Formula	Symmetry	Theory	Maximum atomic magnetic moment μ_max [μB]	Saturation magnetisation μ_0M_s [T]	Magnitude of the spin polarization at the Fermi level [%]	E(lowest non-FM order) − E(FM) [meV per magnetic atom]
Al8 Co1 Fe4 Ni1 Pd2	P4/mmm	r2SCAN+rVV10	2.04	0.15	4	-69